## SiH2I2* → SiHI2* + H* step on Ni/Si-terminated NiSi(111) carrying 1.3 preadsorbed N,N'-diisopropylacetamidinate (iPr-amd) ligands per nm², 1.54 nm² cell, iPr-amd: N,N'-diisopropylacetamidinate
RPBE//rev-vdW-DF2 results
remark: any barrier to entering the layer is left out
ETS − E(gas-phase reactant): 1.37 eV

## elementary step HCOOH* → HCO* + OH* over Ru(0001) in the presence of 5.9 preadsorbed CH3 species per nm², A = 1.02 nm²
r2SCAN+rVV10//rev-vdW-DF2 results
remark: the same calculation in rev-vdW-DF2 missed its lab check on clean surfaces' barriers; any barrier to entering the layer is left out
ETS − E(gas-phase reactant): -0.53 eV

## dissociation step *(CH3)2NNH2 → *N(CH3)2 + *NH2 on F/Mo(110) with 10.7 F atoms per nm² already on the surface, A = 1.12 nm²
optB88-vdW//rev-vdW-DF2 results
remark: the same calculation in rev-vdW-DF2 missed its lab check on clean surfaces' barriers; the layer has a lower arrangement that the search missed; the layer rearranges into a higher form than its reference, and a lower one may exist; any barrier to entering the layer is left out
ETS − E(gas-phase reactant): -1.57 eV

## dissociation of adsorbed N2H4 into adsorbed NH2NH and H on CH2CHCH2-precovered Ir(111) (2.9 CH2CHCH2 per nm²), A = 1.03 nm²
r2SCAN+rVV10//rev-vdW-DF2 results
remark: the same calculation in rev-vdW-DF2 missed its lab check on clean surfaces' barriers; any barrier to entering the layer is left out
ETS − E(gas-phase reactant): -0.71 eV

## the reaction Ni(CH2CHCH2)(Cp)* → Ni(CH2CCH2)(Cp)* + H* on Ni-terminated δ-Ni2Si(100) (axes b < a < c) precovered with 1.9 CH2CHCH2 per nm², 1.05 nm² cell
rev-vdW-DF2 results
remark: this method missed its lab check on clean surfaces' barriers; the layer rearranges into a higher form than its reference, and a lower one may exist; close to its periodic image, so may depend on the cell's size; DFT didn't follow the whole path
ETS − E(gas-phase reactant): -0.83 eV

## Si3H8* → SiH3SiHSiH3* + H* on the Si-terminated NiSi2(111) surface with 5.2 CH2CHCH2/nm² preadsorbed, A = 1.15 nm²
r2SCAN+rVV10//rev-vdW-DF2 results
remark: the same calculation in rev-vdW-DF2 missed its lab check on clean surfaces' barriers; the layer has a lower arrangement that the search missed; the surface itself rearranges; the layer rearranges into a lower form than its reference; the search may have missed a lower arrangement of the layer; the barrier may be too low, as DFT didn't follow the whole path
ETS − E(gas-phase reactant): 0.78 eV

## reaction HI* → H* + I* on Rh(111) precovered with 1.9 acac per nm², 1.57 nm² cell, acac: acetylacetonate
rev-vdW-DF2 results
remark: this method missed its lab check on clean surfaces' barriers; any barrier to entering the layer is left out; the saddle is mainly another motion than the bond's breaking
ETS − E(gas-phase reactant): -0.63 eV

## the reaction HCl* → Cl* + H* on Al/Rh-terminated RhAl(110) precovered with 8.9 O per nm², 1.01 nm² cell
RPBE//rev-vdW-DF2 results
remark: the saddle has no imaginary mode on a rigid slab; the surface itself rearranges; may include a further rebuilding of the surface; any barrier to entering the layer is left out
ETS − E(gas-phase reactant): 0.16 eV